DFT results

Calculations on a single adatom of Mo on Co(0001) with one quarter of its top-layer sites taken by Ir with RPBE (remark: functionals disagree on its spin; the added element's arrangement is assumed) yield an adatom–Co bond length (shortest) at the lowest-barrier diffusion transition state of 2.16 Å, a h_TS of the easiest hop (zero at the clean surface's outermost atom) of 1.74 Å, a q_Bader at the saddle point of the easiest hop of 0.49 e and an unsigned Hirshfeld spin moment of the adatom in the transition state for the easiest hop of 1.26 μ_B.